First-principles data

Task: estimate the CCSD(T)//ωB97X-D3(BJ) result for the gas-phase dissociative ionization e⁻ + IrMe2 → IrMe⁺ + CH3 + 2 e⁻ (remark: not checked against measurements).
Answer: thermochemical threshold at 0 K 10.94 eV

Task: estimate the ωB97M-V//ωB97X-D3(BJ) result for the gas-phase dissociative ionization e⁻ + Ca(allyl)2 → Ca(allyl)⁺ + allyl + 2 e⁻ (remark: not checked against measurements).
Answer: thermochemical threshold at 0 K 7.77 eV

Q: What does r2SCAN-D4//ωB97X-D3(BJ) give for the gas-phase dissociative electron attachment e⁻ + GeMe2Cl → GeMeCl + CH3⁻ (remark: not checked against measurements)?
A: The thermochemical threshold at 0 K is 1.83 eV.

Task: estimate the B2GP-PLYP-D3(BJ)//ωB97X-D3(BJ) result for the gas-phase dissociative electron attachment e⁻ + Nb(NtBu)Cl3 → NbCl3⁻ + NtBu (remark: not checked against measurements).
Answer: thermochemical threshold at 0 K 4.08 eV

Q: What does PBE0-D3(BJ)//ωB97X-D3(BJ) give for the dipolar dissociation (DD) channel e⁻ + Ir(OH)₃ → [OH]⁻ + [Ir(OH)₂]⁺ + e⁻ (gas phase) (remark: not checked against measurements; includes a large, rough spin-orbit shift)?
A: The thermochemical threshold at 0 K is 10.28 eV.

Task: estimate the ωB97M-V//ωB97X-D3(BJ) result for the gas-phase dissociative ionization e⁻ + SiH2(iBu) → SiH(iBu) + H⁺ + 2 e⁻ (remark: not checked against measurements).
Answer: thermochemical threshold at 0 K 16.19 eV

Task: estimate the ωB97M-V//ωB97X-D3(BJ) result for the gas-phase dissociative electron attachment e⁻ + BMe2(OSiMe3) → BMe(OSiMe3)⁻ (rearranged) + CH3 (remark: not checked against measurements).
Answer: thermochemical threshold at 0 K 3.15 eV

Task: estimate the B2GP-PLYP-D3(BJ)//ωB97X-D3(BJ) result for the gas-phase dissociative ionization e⁻ + IrH(CO) → Ir(CO) + H⁺ + 2 e⁻ (remark: not checked against measurements; includes a large, rough spin-orbit shift).
Answer: thermochemical threshold at 0 K 16.28 eV

Q: What does r2SCAN-D4//ωB97X-D3(BJ) give for the gas-phase dissociative electron attachment e⁻ + GeH2(CF3) → GeH(CF3) + H⁻ (remark: not checked against measurements)?
A: The thermochemical threshold at 0 K is 1.79 eV.

Task: estimate the PBE0-D3(BJ)//ωB97X-D3(BJ) result for the gas-phase dissociative electron attachment e⁻ + WOS2 → WS2⁻ + O (remark: not checked against measurements).
Answer: thermochemical threshold at 0 K 3.84 eV

Task: estimate the r2SCAN-D4//ωB97X-D3(BJ) result for the gas-phase dissociative ionization e⁻ + Co(CO)(NO)(NCMe) → Co(CO)(NCMe)⁺ + NO + 2 e⁻ (NCMe: acetonitrile) (remark: not checked against measurements).
Answer: thermochemical threshold at 0 K 8.25 eV

Q: What does CCSD(T)//ωB97X-D3(BJ) give for O-atom loss on electron ionization of gaseous SeO₂(OH)₂ (products: SeO(OH)₂⁺ + O + 2 e⁻) (remark: not checked against measurements)?
A: The thermochemical threshold at 0 K is 13.23 eV.

Task: estimate the r2SCAN-D4//ωB97X-D3(BJ) result for the gas-phase dissociative electron attachment e⁻ + AlF3(NCMe) → AlF2(NCMe)⁻ (as loosely held pieces) + F (NCMe: acetonitrile) (remark: not checked against measurements).
Answer: thermochemical threshold at 0 K 5.53 eV

Task: estimate the B2GP-PLYP-D3(BJ)//ωB97X-D3(BJ) result for the gas-phase dissociative electron attachment e⁻ + BHEt → BEt + H⁻ (remark: not checked against measurements).
Answer: thermochemical threshold at 0 K 2.75 eV

Task: estimate the ωB97M-V//ωB97X-D3(BJ) result for the gas-phase dissociative ionization e⁻ + Ti(NH2)(NMe2) → Ti(NH2)⁺ + NMe2 + 2 e⁻ (remark: not checked against measurements; unsure, as CCSD(T) disagrees; a structure keeps a stray imaginary mode).
Answer: thermochemical threshold at 0 K 9.62 eV

Task: estimate the CCSD(T)//ωB97X-D3(BJ) result for the gas-phase dissociative electron attachment e⁻ + ZnEt(OH) → Zn(OH)⁻ + C2H5 (remark: not checked against measurements).
Answer: thermochemical threshold at 0 K 1.55 eV

Q: What does r2SCAN-D4//ωB97X-D3(BJ) give for the gas-phase dissociative ionization e⁻ + Mg(OEt) → Mg⁺ + OEt + 2 e⁻ (remark: not checked against measurements; a structure keeps a stray imaginary mode)?
A: The thermochemical threshold at 0 K is 9.93 eV.

Task: estimate the B2GP-PLYP-D3(BJ)//ωB97X-D3(BJ) result for the gas-phase electron-impact dissociative ionization OsF₄ + e⁻ → F⁺ + OsF₃ + 2e⁻ (remark: not checked against measurements; a ground state's spin is unsure).
Answer: thermochemical threshold at 0 K 21.61 eV

Q: What does CCSD(T)//ωB97X-D3(BJ) give for Cl-atom loss on electron ionization of gaseous SnCl₂Br (products: SnClBr⁺ + Cl + 2 e⁻) (remark: not checked against measurements)?
A: The thermochemical threshold at 0 K is 11.57 eV.

Q: What does r2SCAN-D4//ωB97X-D3(BJ) give for the gas-phase dissociative ionization e⁻ + RuCp(allyl)(CO) → RuCp(CO) + allyl⁺ + 2 e⁻ (remark: not checked against measurements)?
A: The thermochemical threshold at 0 K is 11.75 eV.

Task: estimate the B2GP-PLYP-D3(BJ)//ωB97X-D3(BJ) result for the gas-phase dissociative ionization e⁻ + Mo(EtCp)2H2 → Mo(EtCp)2H⁺ + H + 2 e⁻ (remark: not checked against measurements; a ground state's spin is unsure).
Answer: thermochemical threshold at 0 K 8.75 eV

Task: estimate the PBE0-D3(BJ)//ωB97X-D3(BJ) result for the gas-phase dissociative electron attachment e⁻ + AlCl2(NHMe) → AlCl2 + NHMe⁻ (remark: not checked against measurements).
Answer: thermochemical threshold at 0 K 3.77 eV

Q: What does r2SCAN-D4//ωB97X-D3(BJ) give for the electron-induced dipolar dissociation of gaseous AlBr₃ into Br⁻ and AlBr₂⁺ (remark: not checked against measurements)?
A: The thermochemical threshold at 0 K is 8.48 eV.

Q: What does ωB97M-V//ωB97X-D3(BJ) give for the gas-phase dissociative electron attachment e⁻ + Et2S → CH3CH2SCH2⁻ + CH3 (parent molecule: diethyl sulfide) (remark: not checked against measurements)?
A: The thermochemical threshold at 0 K is 2.88 eV.

Q: What does r2SCAN-D4//ωB97X-D3(BJ) give for dissociative attachment (e + NbCl → Nb + Cl⁻, gas phase) (remark: not checked against measurements)?
A: The thermochemical threshold at 0 K is 0.94 eV.

Task: estimate the r2SCAN-D4//ωB97X-D3(BJ) result for the gas-phase dissociative electron attachment e⁻ + W(N2) → W⁻ + N2 (remark: not checked against measurements; includes a large, rough spin-orbit shift; a ground state's spin is unsure).
Answer: thermochemical threshold at 0 K -0.15 eV

Q: What does r2SCAN-D4//ωB97X-D3(BJ) give for the gas-phase dissociative ionization e⁻ + PHCl2 → PHCl⁺ + Cl + 2 e⁻ (remark: not checked against measurements)?
A: The thermochemical threshold at 0 K is 12.55 eV.

Task: estimate the ωB97M-V//ωB97X-D3(BJ) result for the gas-phase dissociative ionization e⁻ + iPrNH2 → (CH3)2CNH2 + H⁺ + 2 e⁻ (parent molecule: isopropylamine).
Answer: thermochemical threshold at 0 K 17.25 eV

Q: What does B2GP-PLYP-D3(BJ)//ωB97X-D3(BJ) give for the gas-phase dissociative ionization e⁻ + Ir(EtCp)2 → Ir(EtCp)⁺ + EtCp + 2 e⁻ (remark: not checked against measurements)?
A: The thermochemical threshold at 0 K is 11.09 eV.

Q: What does r2SCAN-D4//ωB97X-D3(BJ) give for the gas-phase dissociative ionization e⁻ + Si(NHMe) → Si + NHMe⁺ (rearranged) + 2 e⁻ (remark: not checked against measurements)?
A: The thermochemical threshold at 0 K is 10.24 eV.

Q: What does PBE0-D3(BJ)//ωB97X-D3(BJ) give for the gas-phase dissociative ionization e⁻ + CoCp(CO)(N2) → CoCp(N2) + CO⁺ + 2 e⁻ (remark: not checked against measurements; a ground state's spin is unsure)?
A: The thermochemical threshold at 0 K is 15.15 eV.

Q: What does r2SCAN-D4//ωB97X-D3(BJ) give for the Os⁻ + Br channel of DEA to gaseous OsBr (remark: not checked against measurements; includes a large, rough spin-orbit shift)?
A: The thermochemical threshold at 0 K is 2.24 eV.